Computed values

Cu2Y2Si (C2/c, no. 15) by r2SCAN meta-GGA → 4d orbital population per Y atom (occupied states) 2.2, occupied Y 4d band center relative to the Fermi level -2.26 eV, 3d orbital population per Cu atom (occupied states) 9.7, occupied Cu 3d band center relative to the Fermi level -3.63 eV, 3p orbital population per Si atom (occupied states) 3.4, occupied Si 3p band center relative to the Fermi level -3.07 eV
Cu2Ba2AsP (P-6m2, no. 187) by r2SCAN meta-GGA → 5p orbital population per Ba atom (occupied states) 6.0, occupied Ba 5p band center relative to the Fermi level -13.81 eV, 3d orbital population per Cu atom (occupied states) 9.8, occupied Cu 3d band center relative to the Fermi level -3.06 eV, 4s orbital population per As atom (occupied states) 1.7, occupied As 4s band center relative to the Fermi level -10.71 eV
MoYN3 (P2_1/m, no. 11) by r2SCAN meta-GGA → 4d orbital population per Y atom (occupied states) 1.3, occupied Y 4d band center relative to the valence band maximum -3.01 eV, 4d orbital population per Mo atom (occupied states) 3.7, occupied Mo 4d band center relative to the valence band maximum -4.12 eV, 2p orbital population per N atom (occupied states) 4.0, occupied N 2p band center relative to the valence band maximum -2.68 eV
Co5TaSc2B2 (P4/mbm, no. 127) by r2SCAN meta-GGA → 2p orbital population per B atom (occupied states) 2.8, occupied B 2p band center relative to the Fermi level -4.15 eV
AuPd4Mg2Sb (R-3m, no. 166) by r2SCAN meta-GGA → 4d orbital population per Pd atom (occupied states) 9.5, occupied Pd 4d band center relative to the Fermi level -3.06 eV, 5d orbital population per Au atom (occupied states) 9.8, occupied Au 5d band center relative to the Fermi level -4.32 eV, 5s orbital population per Sb atom (occupied states) 1.6, occupied Sb 5s band center relative to the Fermi level -10.42 eV
Ga2AgPd3 (P4/mmm, no. 123) by r2SCAN meta-GGA → 4d orbital population per Pd atom (occupied states) 9.3, occupied Pd 4d band center relative to the Fermi level -3.43 eV, 4d orbital population per Ag atom (occupied states) 9.9, occupied Ag 4d band center relative to the Fermi level -4.46 eV, 4s orbital population per Ga atom (occupied states) 1.0, occupied Ga 4s band center relative to the Fermi level -7.74 eV
Al3Pd2Ca (P6/mmm, no. 191) by r2SCAN meta-GGA → 4d orbital population per Pd atom (occupied states) 9.4, occupied Pd 4d band center relative to the Fermi level -3.91 eV, 3p orbital population per Al atom (occupied states) 2.4, occupied Al 3p band center relative to the Fermi level -3.24 eV
Fr2SiTe3 (C2/m, no. 12) by r²SCAN+rVV10 → 3p orbital population per Si atom (occupied states) 2.5, 5s orbital population per Te atom (occupied states) 1.8, occupied Te 5s band center relative to the valence band maximum -10.09 eV, 5p orbital population per Te atom (occupied states) 4.7, occupied Te 5p band center relative to the valence band maximum -1.41 eV
Am2BaSi2S8 (Cc, no. 9) by r2SCAN meta-GGA → 3p orbital population per S atom (occupied states) 4.7, occupied S 3p band center relative to the valence band maximum -2.26 eV
Mg14ZnMnO16 (P4/mmm) by r²SCAN+U → 3d orbital population per Zn atom (occupied states) 9.9, occupied Zn 3d band center relative to the valence band maximum -5.99 eV, 3d orbital population per Mn atom (occupied states) 5.2, occupied Mn 3d band center relative to the valence band maximum -2.56 eV, 2p orbital population per O atom (occupied states) 5.5, occupied O 2p band center relative to the valence band maximum -3.93 eV
C7H5N4Tl (C2/c) by r²SCAN+rVV10 → 6s orbital population per Tl atom (occupied states) 1.9, occupied Tl 6s band center relative to the valence band maximum -2.79 eV, 6p orbital population per Tl atom (occupied states) 0.6, occupied Tl 6p band center relative to the valence band maximum -3.38 eV, 2p orbital population per C atom (occupied states) 2.8, occupied C 2p band center relative to the valence band maximum -4.52 eV
GaRu2Y2 (Immm, no. 71) by r2SCAN meta-GGA → 4d orbital population per Y atom (occupied states) 1.9, occupied Y 4d band center relative to the Fermi level -2.16 eV, 4d orbital population per Ru atom (occupied states) 7.5, occupied Ru 4d band center relative to the Fermi level -2.02 eV, 4s orbital population per Ga atom (occupied states) 1.2, occupied Ga 4s band center relative to the Fermi level -6.85 eV
GaNi16La2 (R3m, no. 160) by r2SCAN meta-GGA → 5d orbital population per La atom (occupied states) 2.5, occupied La 5d band center relative to the Fermi level -2.90 eV, 4f orbital population per La atom (occupied states) 0.2, occupied La 4f band center relative to the Fermi level -1.86 eV, 3d orbital population per Ni atom (occupied states) 8.8, occupied Ni 3d band center relative to the Fermi level -2.03 eV
Na4LiCoF8 (Cmmm) by r²SCAN+U → 3d orbital population per Co atom (occupied states) 6.6, occupied Co 3d band center relative to the valence band maximum -4.17 eV, 2p orbital population per F atom (occupied states) 5.8, occupied F 2p band center relative to the valence band maximum -1.58 eV
HfTi4Sn (P6/mmm) by r2SCAN meta-GGA → 5p orbital population per Sn atom (occupied states) 3.2, occupied Sn 5p band center relative to the Fermi level -3.14 eV
Au3Cs8Br4F (R-3m, no. 166) by r²SCAN+rVV10 → 5p orbital population per Cs atom (occupied states) 6.0, occupied Cs 5p band center relative to the valence band maximum -7.33 eV, 5d orbital population per Au atom (occupied states) 10, occupied Au 5d band center relative to the valence band maximum -1.20 eV, 4p orbital population per Br atom (occupied states) 5.8, occupied Br 4p band center relative to the valence band maximum -1.31 eV
PtPd2Ba2 (Immm, no. 71) by r2SCAN meta-GGA → 5p orbital population per Ba atom (occupied states) 6.0, occupied Ba 5p band center relative to the Fermi level -13.76 eV, 4d orbital population per Pd atom (occupied states) 9.6, occupied Pd 4d band center relative to the Fermi level -2.61 eV, 5d orbital population per Pt atom (occupied states) 9.4, occupied Pt 5d band center relative to the Fermi level -2.50 eV
HfSc2S4 (Cmmm, no. 65) by r2SCAN meta-GGA → 3d orbital population per Sc atom (occupied states) 1.8, 5d orbital population per Hf atom (occupied states) 2.9, 3p orbital population per S atom (occupied states) 4.7, occupied S 3p band center relative to the Fermi level -4.85 eV
Tb2Ni3Si5 (Ibam) by r2SCAN meta-GGA → 5d orbital population per Tb atom (occupied states) 2.5, occupied Tb 5d band center relative to the Fermi level -3.34 eV, 3d orbital population per Ni atom (occupied states) 8.9, occupied Ni 3d band center relative to the Fermi level -2.82 eV, 3p orbital population per Si atom (occupied states) 2.9, occupied Si 3p band center relative to the Fermi level -4.27 eV
RhIrPt14 (Amm2) by r2SCAN meta-GGA → 4d orbital population per Rh atom (occupied states) 8.1, occupied Rh 4d band center relative to the Fermi level -2.84 eV, 5d orbital population per Ir atom (occupied states) 7.8, occupied Ir 5d band center relative to the Fermi level -3.30 eV, 5d orbital population per Pt atom (occupied states) 8.9, occupied Pt 5d band center relative to the Fermi level -3.50 eV
BiHg2K2 (Immm, no. 71) by r²SCAN+rVV10 → 6p orbital population per Bi atom (occupied states) 4.4, occupied Bi 6p band center relative to the Fermi level -1.85 eV
GaIn2LaBr6 (R3, no. 146) by r²SCAN+rVV10 → 5d orbital population per La atom (occupied states) 1.6, 4f orbital population per La atom (occupied states) 0.2, occupied La 4f band center relative to the valence band maximum -1.74 eV, 5s orbital population per In atom (occupied states) 1.9, occupied In 5s band center relative to the valence band maximum -2.28 eV, 5p orbital population per In atom (occupied states) 0.8
Co2Ni2Pt7 (P-1) by r2SCAN meta-GGA → 3d orbital population per Co atom (occupied states) 7.6, occupied Co 3d band center relative to the Fermi level -2.72 eV, 3d orbital population per Ni atom (occupied states) 8.7, occupied Ni 3d band center relative to the Fermi level -2.20 eV, 5d orbital population per Pt atom (occupied states) 9.0, occupied Pt 5d band center relative to the Fermi level -3.61 eV
AuAg3Mg4 (R-3m, no. 166) by r2SCAN meta-GGA → 4d orbital population per Ag atom (occupied states) 9.9, occupied Ag 4d band center relative to the Fermi level -5.41 eV, 5d orbital population per Au atom (occupied states) 9.8, occupied Au 5d band center relative to the Fermi level -5.08 eV